- Cs$_{2}$CuAuCl$_{2}$Br$_{4}$ (space group No. 139), -3% uniaxial strain along [100], other dimensions held: DFT-PBEsol (remark: doubtful) hole eff. mass (directional harmonic avg.) 0.271 m_e
- Bi$_{2}$Te$_{3}$ (space group No. 12): HSE06+D3(BJ) calculated E$_{g}$ 1.0 eV [experiment: Bi2Te3 (R-3m): band gap = 0.15 eV (300 K)]
- CsO$_{2}$I (space group No. 15): HSE06+BSE exciton binding energy (lowest direct state) 1.378 eV
- VNi$_{3}$Se$_{4}$ (space group No. 111): RPA@r2SCAN total-energy difference E − E(ordered P$\bar{4}$3m) 93.56 meV/atom
- Al$_{6}$Si$_{5}$ (space group No. 167), at 20 GPa: DFT-HSE06 volume 16 A^3/atom
- LaScOS2 (space group P4/nmm), on the lattice of LaScOSe2: DFT-PBEsol electron band mass 0.52 m_e
- ScTiPbN (space group No. 164), on the lattice of ScTiSnN: DFT-r2SCAN average DOS within approximately ±0.2 eV of the Fermi level 0.433 states/eV per atom, Voigt–Reuss–Hill shear modulus 82.56 GPa, Young's modulus E in the Hill approximation 208.0 GPa, stiffness matrix element C11 271.3 GPa, stiffness matrix element C12 103.5 GPa, stiffness matrix element C13 72.44 GPa
- Ti$_{3}$Si (space group No. 225): DFT-r2SCAN Debye temperature (elastic) 463.8 K
- Sc$_{2}$PtAl$_{4}$Ge$_{2}$ (space group No. 139): DFT-r2SCAN density 5.554 g/cm3, avg. NN distance r$_{NN}$ 2.592 Å, a-axis length 4.124 Å, c lattice constant 18.92 Å, mean distance d$_{avg}$ of the 8 nearest atoms from the Pt site 2.495 Å
- MgZrCoIn (space group P4/nmm): PET-OMat-S (machine-learned potential) total-energy difference E − E(ordered F$\bar{4}$3m) 78.80 meV/atom
- YSc$_{4}$GaN$_{6}$ (space group No. 156): evGW0@r2SCAN calculated E$_{g}$^dir 2.156 eV
- Sc$_{2}$Ag$_{2}$Cu$_{2}$MgIn (space group No. 115), on the lattice of Sc2Ag2Cu2InGa: DFT-HSE06 stiffness matrix element C33 123.8 GPa, stiffness matrix element C44 61.85 GPa, polycrystalline Poisson's ratio ν (Hill average) 0.337, longitudinal sound speed in the polycrystalline material 4.716 km s⁻¹, transverse wave speed c$_{T}$ in a polycrystalline solid 2.338 km s⁻¹, Debye temperature (elastic) 302.8 K